Ge4MoV (space group P21/m), -1% uniaxial strain along [100] / PBEsol / lattice constant a 6.241 Å / lattice constant b 3.410 Å / lattice constant c 8.546 Å / density 7.988 g/cm³ / mean distance to the nearest neighbour 2.555 Å / shortest distance from V to its first shell of neighbours 2.514 Å
Mo2ReS8Ta (space group Pmm2), -1% biaxial strain in the (010) plane / r2SCAN+D3(BJ) / lattice constant a 3.204 Å / lattice constant b 11.98 Å / lattice constant c 5.503 Å / density 6.412 g/cm³ / mean distance to the nearest neighbour 2.395 Å / shortest distance from S to its first shell of neighbours 2.375 Å
AsNa (space group P212121), at 2 GPa / PBEsol / lattice constant a 5.796 Å / density 3.645 g/cm³ / mean distance to the nearest neighbour 2.653 Å / shortest distance from Na to its first shell of neighbours 2.854 Å / longest distance from Na to its first shell of neighbours 3.191 Å / change in volume -6.572 %
AuCuSn8 (space group C222), +0.5% biaxial strain in the (001) plane / PBE / lattice constant a 6.680 Å / lattice constant b 11.76 Å / lattice constant c 6.501 Å / density 7.868 g/cm³ / mean distance to the nearest neighbour 2.824 Å / shortest distance from Au to its first shell of neighbours 2.908 Å
Bi2Ni3Sn2 (space group Cm), at 3 GPa / PBEsol / lattice constant a 12.31 Å / lattice constant b 4.074 Å / lattice constant c 5.326 Å / density 10.71 g/cm³ / mean distance to the nearest neighbour 2.597 Å / shortest distance from Bi to its first shell of neighbours 2.616 Å
FScSe3Zn2 (space group P-6m2) / r2SCAN / lattice constant a 3.767 Å / lattice constant c 10.02 Å / density 5.820 g/cm³ / mean distance to the nearest neighbour 2.507 Å / shortest distance from Se to its first shell of neighbours 2.634 Å / longest distance from Se to its first shell of neighbours 2.944 Å
AlGa2N3 (space group P3m1), -1.5% uniaxial strain along [11-20] / LDA / lattice constant a 3.130 Å / lattice constant c 7.677 Å / density 5.369 g/cm³ / mean distance to the nearest neighbour 1.899 Å / shortest distance from Al to its first shell of neighbours 1.876 Å / longest distance from Al to its first shell of neighbours 1.900 Å
SSe3Sn2 (space group P2/m), +3.6% biaxial strain in the (001) plane / PBE+D3(BJ) / lattice constant a 6.808 Å / lattice constant b 3.937 Å / lattice constant c 11.39 Å / density 5.510 g/cm³ / mean distance to the nearest neighbour 2.722 Å / shortest distance from Se to its first shell of neighbours 2.751 Å